crystal; symmetry; case; method; remark; result
BAs; -; Sb migration by the interstitial mechanism, zinc-blende, charge +1; r²SCAN; this method missed its lab check; migration barrier (in all three dimensions) 3.23 eV
thortveitite-type Sc2Ge2O7; C2/m; scandium vacancy diffusion, ion charge: 3, path: the easiest; r2SCAN on a learned potential's paths; -; migration barrier 1.74 eV
monoclinic ZrO2; -; helium hopping between interstitial positions, neutral charge state; RPA+ on HSE06's orbitals; this method missed its lab check; migration barrier (within the (1 0 0) plane) 1.68 eV
zinc blende ZnS; -; germanium hopping between interstitial positions, neutral charge state; CCSD(T) embedded in RPA+; this method missed its lab check; migration barrier (in all three dimensions) 0.62 eV